Compound	Space group	Functional	Remark	Enthalpy of formation [eV atom⁻¹]
KLaTe2	R-3m	SCAN+rVV10	-	-1.7
Ti3C2P	P63/mmc	N12	-	-1.0
elpasolite K₂NaCuF₆	-	WC	doubtful: it includes the strain energy of another functional's geometry	-2.3
Pt2CuIn	Cmmm	optB86b-vdW	-	-0.3
Pb4SnSTe4	R-3m	PBEsol	-	-0.4
CaAgIn2	R3m	r2SCAN	-	-0.3
Cs1 F7 La1 Lu1	Amm2	TPSS	doubtful: it includes the strain energy of another functional's geometry	-3.8
Al5 Cu3	Amm2	HSE06	-	-0.1
InAlB2P4	Pmm2	HSE06	-	-0.2
Ca1 In1 La2 S1	P4/mmm	PBEsol	-	-1.0
Na2H6PtO6	P-3	PBEsol	doubtful: it includes the strain energy of another functional's geometry	-1.2
Hf2 N4 Nb1 V1	P3m1	r2SCAN	-	-1.5
Ag1 Au1 Li6 O2	P6̄m2	HSE06	-	-1.0
MgIn2Sc3Cu6	Immm	r2SCAN	-	-0.3
Al3 B1 N3 P1	Amm2	vdW-DF2	-	-1.1
LuSc3S3O4	Amm2	HSE06	-	-2.9